Calculated properties

Formula & System & Theory & Remark & Result \\
\hline
HCOOH adsorption complex on OH-covered amorphous HfO2, with 6.7 OH groups/nm² & coverage 0.84 × 10¹⁴ cm⁻², molecular state & r2SCAN+rVV10 & one small patch, and a learned potential made the glass; at best metastable, as a reacted form is lower in r2SCAN+rVV10 & deformation energy of the surface 0.31 eV; deformation energy of the adsorbate 0.26 eV; interaction energy of the deformed adsorbate and surface -1.81 eV; nonlocal dispersion term of the adsorption energy -0.26 eV; zero-point energy change on adsorption 0.02 eV; highest harmonic wavenumber of the adsorbate 3041 cm-1 \\
nitrogen incorporated in place of oxygen in an amorphous In-Ga-O network (In-to-Ga ratio of 1 to 1) & O site originally coordinated by two Ga at 1.88 and 1.93 Å and one In at 2.17 Å & HSE06 (relaxed in HSE06) & a learned potential made the glass; not checked against measurements, and a related check on crystals missed; one site in one model & transition level below conduction band (+1/0) 0.41 eV; transition level below conduction band (0/-1) 0.88 eV; transition level above valence band (+1/-1) 2.26 eV; transition level above valence band (+1/0) 2.49 eV; transition level above valence band (0/-1) 2.02 eV \\